DFT results

ordered Hf0.5Ti0.5NbO4 (#6), fluorine incorporated on the oxygen sublattice (F_O) (site 4 of 8), sublattice concentration 1/16; PBEsol; a-axis length: 6.491 Å; lattice parameter b: 4.034 Å; c-axis lattice parameter: 8.323 Å; mean dopant–neighbour distance over the 3 closest atoms: 2.118 Å; atomic volume change ΔΩ/Ω0: -0.018 %
ordered Hf0.5Ti1.5CN (#166); r²SCAN; density of states N(E) averaged over approximately EF ± 0.4 eV: 0.316 states/eV per atom
Ag12In6Sn (#148), neutral tin antisite on the silver site (Sn_Ag) (10-fold site), pure-element reservoirs, 38-atom supercell; MACE-MPA-0 (machine-learned potential); ΔEf: 0.21 eV
ordered Ga0.2Al0.8P0.4As0.6 (#160); PET-OMAD-S (machine-learned potential); formation energy from the elements: -0.45 eV atom⁻¹
Mg6InBi5 (#2); PBEsol (remark: without LO-TO splitting); maximum zone-center phonon frequency (no LO-TO splitting): 237 cm-1
CrMn2Ni5 (I4/mmm); MEAM (force field); Voigt–Reuss–Hill shear modulus: 65.34 GPa; VRH-averaged elastic modulus E: 174.4 GPa; elastic stiffness c11: 280.5 GPa; elastic stiffness c12: 102.7 GPa; elastic stiffness c13: 145.6 GPa; elastic stiffness c33: 232.9 GPa
CsAgSnCl6 (#149); PBEsol; elastic stiffness c33: 16.18 GPa; elastic stiffness c44: 5.77 GPa; ν_VRH: 0.366; polycrystalline P-wave velocity: 2.524 km/s; transverse elastic wave velocity in the polycrystal: 1.160 km/s; Debye temperature ΘD from the average sound velocity: 120.8 K
CaMgP (#139), (100) surface, t_film = 10.2 Å; TASK; work function: 2.93 eV
Pt2Au, (0001) film, about 14 Å thick ({111} on the underlying cubic axes), with Ir for the outermost Pt; HLE17; density of states N(E) averaged over approximately EF ± 0.2 eV: 1.614 states/eV per atom
Hf4RhAu (P4/mmm), neutral Hf vacancy (12-fold site), 24-atom cell, from the pure elements; r²SCAN; ΔEf: 3.52 eV
Li3CuCl4 (#160), oxygen incorporated on the chlorine sublattice (O_Cl) (site 4 of 4), sublattice concentration 1/16; HSE06; calculated largest eigenvalue gap in the neighborhood of the Fermi level: 3.302 eV; calculated energy of the lowest unoccupied state relative to the highest occupied state: 0.441 eV; net spin magnetisation per cell: 1 Bohr magnetons; largest local magnetic moment (spin contribution): 0.553 Bohr magnetons
ordered Zn0.5Cd0.5SnAs1.5Sb0.5 (#1); PET-MAD-S 1.6+D3(BJ) (machine-learned potential); mixing enthalpy with respect to C2 Cd2Sn2As3Sb and C2 Zn2Sn2As3Sb: 5.798 meV/atom
Hf2Zr2S3O3 (Cm); MS-PBEl (remark: doubtful: it includes the strain energy of another functional's geometry); formation energy from the elements: -2.15 eV atom⁻¹
ZrTaO4 (#14); r²SCAN-L; density of states N(E) averaged over approximately EF ± 0.4 eV: 0.489 states/eV per atom
RbBe4As2P (#12); optB88-vdW (remark: doubtful: it includes the strain energy of another functional's geometry); mixing enthalpy with respect to R-3m RbBe4P3 and R-3m RbBe4As3: 12.01 meV/atom
GeSb2Se4 (R3m), sheet, 1 layer; r²SCAN+rVV10; formation energy from the elements: -0.19 eV atom⁻¹
Rh3Co (#194), platinum incorporated on the rhodium sublattice (Pt_Rh), sublattice concentration 1/18; r²SCAN (remark: doubtful: two programs disagree under PBEsol); substitution energy: -0.20 eV
inverse trirutile Cr2TeO6, (001) surface, t_film = 9.1 Å; HSE06; VBM depth below vacuum: 8.15 eV
SrPd2Bi2 (#2), neutral strontium antisite on the bismuth site (Sr_Bi) (4-fold site), 30-atom host supercell; r²SCAN+rVV10+SOC; density of states N(E) averaged over approximately EF ± 0.4 eV: 0.459 states/eV per atom
ordered Cs2TlRhBr0.5Cl5.5 (#6), pair in the middle configuration; r²SCAN; pair interaction energy (negative = attractive): -0.005 eV
Co2ZrSi2 (#139), manganese incorporated on the zirconium sublattice (Mn_Zr), sublattice concentration 1/5; r²SCAN; a-axis length: 3.717 Å; c-axis lattice parameter: 9.574 Å; mean dopant–neighbour distance over the 16 closest atoms: 2.950 Å; atomic volume change ΔΩ/Ω0: -0.399 %
Pb2SnS3 (#71), (100) surface, t_film = 6.2 Å; LDA; calculated bandgap energy: 0.00 eV
TmNi4In (#216), neutral vacant indium site (Va_In), 24-atom host supercell; r²SCAN (remark: doubtful); density of states N(E) averaged over approximately EF ± 0.4 eV: 1.316 states/eV per atom; net spin magnetisation per cell: 9.456 Bohr magnetons
CaRh2GaGe (#107); PBEsol; elastic stiffness c33: 162.4 GPa; elastic stiffness c44: 46.87 GPa; ν_VRH: 0.304; polycrystalline P-wave velocity: 4.910 km/s; transverse elastic wave velocity in the polycrystal: 2.605 km/s; Debye temperature ΘD from the average sound velocity: 332.9 K
ordered In1.5Ga1.5BAs4 (#6), magnesium incorporated on the indium sublattice (Mg_In) (site 1 of 3), sublattice concentration 1/6; r²SCAN; calculated energy of the lowest unoccupied state relative to the highest occupied state: 0.000 eV
C3NH5Br (#2), 2D sheet, layer count 1; HSE06+D3 (remark: doubtful: two programs disagree under rVV10); hole conductivity effective mass (directional harmonic mean): 2.990 m0
willemite-type Zn2GeO4; r²SCAN+D3(BJ); average high-frequency dielectric constant: 3.292; directionally averaged long-wavelength refractive index: 1.814; optical birefringence (extraordinary minus ordinary): 0.035 [lab value: refractive index = 1.769 (at 589 nm, middle principal value)]
CaLaAsSe (#160); HSE06; formation energy from the elements: -1.95 eV atom⁻¹
Cu10Sn3 (#176); vdW-DF-C09 (remark: doubtful: it includes the strain energy of another functional's geometry); formation energy from the elements: 0.03 eV atom⁻¹
ordered PbS0.2Se0.6Te0.2 (#8), neutral lead antisite on the selenium site (Pb_Se) (site 3 of 3), 30-atom host supercell; SCAN; net spin magnetisation per cell: 2 Bohr magnetons; largest local magnetic moment (spin contribution): 0.322 Bohr magnetons
chalcopyrite CdGeP2 (#122), scandium incorporated on the cadmium sublattice (Sc_Cd), sublattice concentration 1/8; optPBE-vdW; calculated largest eigenvalue gap in the neighborhood of the Fermi level: 0.739 eV; calculated energy of the lowest unoccupied state relative to the highest occupied state: 0.000 eV [lab value: CdGeP2 (chalcopyrite, I-42d): band gap = 1.72 eV (300 K, direct, undoped)]
HfNb2Ge (#63), (001) surface, t_film = 8.1 Å; r²SCAN; work function: 4.17 eV